{"compound": "Ga₆PtCa", "space_group": "P4/mmm, tetragonal", "system": "under biaxial strain of +0.5% in the (001) plane", "method": "r2SCAN", "a-axis lattice constant [Å]": 4.316, "unit-cell parameter c [Å]": 8.124, "density [g/cm3]": 7.171, "average nearest-neighbor distance [Å]": 2.624, "minimum first-shell coordination distance d_min of Ca [Å]": 3.284, "longest Ca–neighbour distance in the first coordination sphere [Å]": 3.427}